With PBEsol, we obtain for CuGaOTe [P3m1] a lowest optical-branch frequency at the BZ center (negative for an imaginary mode) of -63.22 1/cm. Calculations on Na2HCl [R-3m] with PBEsol yield a lowest optical-branch frequency at the BZ center (negative for an imaginary mode) of 127.6 1/cm and an average ε∞ of 2.859. Calculations on hcp metallic rhodium [P63/mmc, hexagonal] with GFN1-xTB (tight binding) yield a lowest optical-branch frequency at the BZ center (negative for an imaginary mode) of 93.09 1/cm. With PET-OMAD-S (machine-learned potential), we obtain for WMoO6 [Cmmm] a lowest optical-branch frequency at the BZ center (negative for an imaginary mode) of -280.7 1/cm. With PBE, we obtain for Cs4I3Br [Im-3m, cubic] (at a pressure of 6 GPa) a lowest optical-branch frequency at the BZ center (negative for an imaginary mode) of 38.23 1/cm, an average ε∞ of 3.863, a directionally averaged long-wavelength refractive index of 1.966 and a birefringence n∥ − n⊥ relative to the optic axis of 0.000. Calculations on MgZn3O4 [P3m1, trigonal] (under biaxial strain of -1.2% in the (11-20) plane) with rigid-ion Morse (force field) yield a lowest optical-branch frequency at the BZ center (negative for an imaginary mode) of 78.26 1/cm. Calculations on YFeTe3 [Pm-3m, cubic] with PET-OMat-S (machine-learned potential) yield a lowest optical-branch frequency at the BZ center (negative for an imaginary mode) of -119.7 1/cm. Calculations on MgHgSeTe [P3m1, trigonal] with r2SCAN yield a lowest optical-branch frequency at the BZ center (negative for an imaginary mode) of 32.56 1/cm. Calculations on Rb3GaP2 [C2/c, monoclinic] with PET-OMat-S (machine-learned potential) yield a lowest optical-branch frequency at the BZ center (negative for an imaginary mode) of 16.97 1/cm. With PBE, we obtain for InAlSb2 [P-4m2, tetragonal] (-2.25% (001) biaxial strain, out-of-plane dimension fixed) a lowest optical-branch frequency at the BZ center (negative for an imaginary mode) of 55.87 1/cm. Calculations on Na2Sb2TeSe3 [Pm] (-2% biaxial strain in the (001) plane) with PBEsol yield a lowest optical-branch frequency at the BZ center (negative for an imaginary mode) of 41.95 1/cm. Calculations on In2Ga2Se3Te [P3m1, trigonal] with PBE+D3(BJ) yield a lowest optical-branch frequency at the BZ center (negative for an imaginary mode) of 19.49 1/cm. With SevenNet-0 (machine-learned potential), we obtain for PbSrGe2O6 [P4/mmm, tetragonal] a lowest optical-branch frequency at the BZ center (negative for an imaginary mode) of -38.40 1/cm. With rigid-ion Morse (force field), we obtain for rutile SnO2 [P42/mnm] (at 8 GPa) a lowest optical-branch frequency at the BZ center (negative for an imaginary mode) of 148.9 1/cm. Calculations on 2H-SiC [P63mc] (-0.5% uniaxial strain along [0001]) with WC yield a lowest optical-branch frequency at the BZ center (negative for an imaginary mode) of 253.7 1/cm. Calculations on Ga8P7Sb [Cm] with GFN1-xTB (tight binding) yield a lowest optical-branch frequency at the BZ center (negative for an imaginary mode) of 32.43 1/cm. Calculations on GeSi11 [Cm, monoclinic] with PET-MAD-S 1.6 (machine-learned potential) yield a lowest optical-branch frequency at the BZ center (negative for an imaginary mode) of 101.4 1/cm. With PBEsol, we obtain for CdZnO2 [P3m1, trigonal] (-2.25% (0001) biaxial strain, out-of-plane dimension fixed) a lowest optical-branch frequency at the BZ center (negative for an imaginary mode) of 51.31 1/cm. Calculations on a nanosheet of MoSe2 (molybdenum(IV) selenide) with PET-MAD-S 1.6 (machine-learned potential) yield a lowest optical-branch frequency at the BZ center (negative for an imaginary mode) of 156.5 1/cm. With rigid-ion Morse (force field), we obtain for cubic barium zirconium oxide [Pm-3m, cubic] (+4.5% (001) biaxial strain, out-of-plane dimension fixed) a lowest optical-branch frequency at the BZ center (negative for an imaginary mode) of 111.2 1/cm. Calculations on PbSnO3 [P4mm] with PBEsol yield a lowest optical-branch frequency at the BZ center (negative for an imaginary mode) of -63.26 1/cm, an average ε∞ of 5.921, a directionally averaged long-wavelength refractive index of 2.433 and a birefringence n∥ − n⊥ relative to the optic axis of -0.081. Calculations on SiGe [P3m1, trigonal] (under biaxial strain of +3.6% in the (0001) plane) with LDA yield a lowest optical-branch frequency at the BZ center (negative for an imaginary mode) of 64.47 1/cm. With PBEsol, we obtain for GeSi2N4 [P21/m, monoclinic] a lowest optical-branch frequency at the BZ center (negative for an imaginary mode) of 135.2 1/cm, an average ε∞ of 4.547 and a directionally averaged long-wavelength refractive index of 2.132. With EAM (force field), we obtain for FeCoPd [I4mm, tetragonal] a lowest optical-branch frequency at the BZ center (negative for an imaginary mode) of 144.6 1/cm.